At the ωB97M(2)//PBE0-D3(BJ) level, the gas-phase reaction YCp3 + H2O → YCp2(OH) + CpH (remark: not checked against measurements) shows a ΔrH(298 K) of 27.2 kJ/mol.
At the RPBE//r²SCAN+rVV10 level, the etch step (*N)2SiF2 + HF(g) + MeOH(g) → (*N)SiF3 + *NH + CH3OH(g) (HF breaking the Si-N back bond, with MeOH as the proton's relay; once the site has reacted with 1 HF; the site also has a dative bond to *NH2) on NH2/NH-terminated β-Si3N4(0001) (6.0 NH2/nm², 6.0 NH/nm²) (1.50 nm² cell) (remark: not checked against measurements; other bonds change too) shows a reaction energy from separated reactants to separated products at the most favorable site found of -1.34 eV.
According to r2SCAN, the polar o-phase of Hf0.5Zr0.5O2 (Pca2₁) ((111) film at -1% biaxial strain, one quasi-random Hf16Zr16O64 cell, single domain, axis 1 the long one and 3 along the polarization as counted from fluorite) (remark: not checked against measurements) has a substrate-clamped piezoelectric constant d33,f in the out-of-plane direction of -2.79 pm/V.
According to r²SCAN + T-matrix and Boltzmann transport, N on O's site in alpha-Al2O3 (R-3c) (charge -1, no free-carrier scattering, 1e20 defects/cm³, 300 K, relaxation-time approximation) (remark: this method missed its lab check on dopants that give free carriers; the defect's scattering is probably a little low) has a 50% accumulation frequency of the lattice thermal conductivity of 4.8 THz and a phonon MFP Λ at κ_cum/κL = 50% of 56 nm.